Calculated properties

ordered Sn2Ge0.5Si0.5C [Pm] | r2SCAN | average distance from Ge to the nearest atom: 2.023 Å | average distance from Sn to the nearest atom: 2.415 Å
ordered Sr0.5Ca0.5Si0.25Ge0.75N [Pm] | PBEsol | average distance from Ge to the nearest atom: 1.843 Å | average distance from Si to the nearest atom: 1.701 Å